DFT results

## CuFeSn4 (I4/mcm)
DFT-r2SCAN results
Fe 3d orbital occupancy per atom: 6.9
normalized first moment of the occupied Fe 3d projected density of states about EF: -2.34 eV
Cu 3d orbital occupancy per atom: 9.8
normalized first moment of the occupied Cu 3d projected density of states about EF: -3.29 eV
Sn 5s orbital occupancy per atom: 1.5
normalized first moment of the occupied Sn 5s projected density of states about EF: -7.19 eV